1. Si(SiCl3) → Si + SiCl3 (gas phase): PBE0-D3(BJ)//ωB97X-D3(BJ) (remark: not checked against measurements) ΔE_diss(0 K) 2.80 eV
2. zinc blende Al0.83Sc0.17N with Lu on 4.17% of the cation sites, stress-free, one quasi-random Al38Sc8Lu2N48 cell: r2SCAN+rVV10 average AIM (Bader) charge of Al 2.49 e, average AIM (Bader) charge of Sc 1.86 e, average AIM (Bader) charge of Lu 1.90 e, average AIM (Bader) charge of N -2.36 e
3. the reactant complex of the gas-phase addition MoO2Br2 + NH3 → Mo(NH2O)(OH)Br2, singlet: ωB97X-D3(BJ) d(H–N) for the bond broken by the reaction 1.02 Å, Mayer bond order of the H–N bond broken in the reaction 0.96, r(H–O) for the bond made in the reaction 2.81 Å, Mayer bond order for the hydrogen–oxygen bond established in the course of the reaction 0.00, r(N–O) for the bond made in the reaction 2.69 Å, Mayer bond order for the nitrogen–oxygen bond established in the course of the reaction 0.00
4. hexagonal Si3Ti5 (P6_3/mcm, No. 193), jump of one host Ti atom into a neighboring Ti vacancy, Ti(4d) → Ti(6g), d = 3.12 Å, Δr = (-0.08, 0.33, 0.25) in fractional coordinates: RPBE (remark: not checked against measurements) migration energy E_m 2.15 eV, backward hop barrier 2.88 eV
5. amorphous InZnO_x (In/Zn = 1/1), O atom (neighbours Zn at 2.01 Å (which has 4 O), In at 2.07 Å (4 O), In at 2.20 Å (6 O); 2.69 Å from the defect) at an O vacancy (charge +2; the missing O was bonded to 2 In and 2 Zn; nearest metals Zn at 2.1 Å, In at 2.3 Å, In at 2.5 Å, Zn at 3.0 Å and Zn at 3.1 Å): LAK ΔSCF on r2SCAN geometries (remark: not checked against measurements; a learned potential made the glass; without the cell's charged background, about 0.2 eV higher per unit of positive charge) O 1s core-level binding energy shift relative to the O average in the defect-free film 0.27 eV
6. gas-phase reaction SiF3(OMe) → SiHF3 + HCHO: ωB97M(2)//PBE0-D3(BJ) (remark: not checked against measurements) enthalpy of activation at 298 K (one step) 339.5 kJ mol⁻¹
7. zinc-blende GeSi (F-43m), interstitial C: r2SCAN with HSE06 band edges (remark: a lower state may be missing) upper limit of the stable charge-state range 1 e, minimum stable charge q_min -1 e
8. 4H-CSi (P6_3mc, No. 186), Cu at an interstitial site, lowest-energy configuration for each charge state: DD-r2SCAN (remark: not checked against measurements) relaxation volume in charge state +1 with the Fermi level at the valence band maximum 10.0 Å3, relaxation volume of the defect with charge +1, electron chemical potential at the CBM 10.5 Å3, biaxial strain coefficient of the formation energy ((001) plane, tensile strain positive) in charge state +1, Fermi energy at the valence-band maximum -303 meV/%, strain coefficient of the formation energy for uniaxial stress along [100], tension positive, charge state q = +1, E_F = VBM -121 meV/%
9. Nb_Mo in free-standing monolayer 2H-MoS2 under 4% biaxial tensile strain: HSE06 favoured charge state q for E_F in the middle of the gap -1 e, largest stable q (signed) 0.00 e, most negative thermodynamically stable charge -1 e
10. gaseous Ni(CO)3(NMe3), name: tricarbonyl(trimethylamine)nickel: ωB97M-V without VV10//ωB97X-D3(BJ) (remark: not checked against measurements) isotropic static electronic polarizability 17.9 Å3
11. the reaction CNH* → NH* + C* on N-terminated ε-TaN(10-11): rev-vdW-DF2 stretched C-N bond length in the TS geometry (bond breaking) 2.35 Å, rigid-slab imaginary frequency at the first-order saddle point, given as a positive number 310 cm⁻¹, Bader charge on the adsorbate in the transition state (net) -1.73 e, zero-point energy correction to the forward activation energy -0.07 eV
12. amorphous In-Ga-Zn oxide (In:Ga:Zn = 4:1:1), O atom (bonded to 2 In and 2 Zn; 3.64 Å from the defect) at an O vacancy holding two H (charge +2; as one H on metal and a hydroxyl; the missing O was bonded to 3 In and 1 Zn; nearest metals Zn at 1.9 Å, In at 2.1 Å, In at 2.2 Å, In at 2.4 Å and In at 3.6 Å): r²SCAN (remark: such values missed their lab check; a learned potential made the glass) NQCC C_Q for ¹⁷O 2.18 MHz, quadrupole asymmetry parameter η 0.67
13. amorphous InZnO_x (In/Zn = 1/3), Zn atom (neighbours O at 1.97, 2.02 and 2.07 Å; H at 1.61 Å; nearest metal Zn at 2.90 Å; 1.61 Å from the defect) at interstitial H (charge -1; as H on metal; nearest metals Zn at 1.6 Å, Zn at 1.9 Å, In at 2.9 Å, Zn at 3.0 Å and Zn at 3.0 Å): r²SCAN (remark: not checked against measurements; a learned potential made the glass; usually not the lowest form at this charge; without the cell's charged background, about 0.2 eV higher per unit of positive charge; with the core hole its sign may differ) initial-state ΔBE(Zn 1s) vs. the Zn mean in the defect-free film 0.72 eV, ΔE_B(Zn 1s, initial state) with respect to the same site in the defect-free cell 0.26 eV
14. Ta_6 cluster on hydroxylated α-Al2O3(0001) with 15.3 bridging OH groups per nm², unreacted adsorbed state: r2SCAN+rVV10 (remark: this method missed its lab check; may include a change of the surface itself; rests on an intact structure that is metastable against reacting with the surface; the flat form isn't level) energy of the heaped or upright form less the flat-lying form -3.69 eV
15. amorphous InGaZnO4, O atom (neighbours Ga at 1.92 Å (which has 5 O), Zn at 1.97 Å (4 O), Zn at 2.06 Å (5 O), In at 2.18 Å (5 O)), defect-free, quenched sample 8, 1 eV broadening, energy scale calibrated to ZnO's measured peak: LAK with a full core hole on r2SCAN geometries (remark: such values missed their lab check; a learned potential made the glass) X-ray absorption onset E_onset at the O K edge (0.25 Mb criterion) 532.37 eV, O K-edge XAS centroid (528–548 eV) 538.77 eV, photon energy of the 1st of 4 absorption maxima at the oxygen K edge 534.4 eV, O K-edge XAS peak position (peak 2 of 4) 538.8 eV, energy position of peak 3 of 4 in the O K-edge absorption spectrum 542.3 eV, photon energy of the 4th of 4 absorption maxima at the oxygen K edge 545.9 eV
16. bare amorphous HfO2, etch step HCl(g) → Cl (on 1 Hf) + H (on 1 O) (HCl splitting its H-Cl bond, starting over Hf and O), 1.19 nm² cell: RPBE//r2SCAN+rVV10 (remark: not checked against measurements; one patch of a glass that a learned potential made) energy of adsorption before the reaction step (negative if bound) 0.14 eV, ΔE_rxn (separated reactants → product) -1.45 eV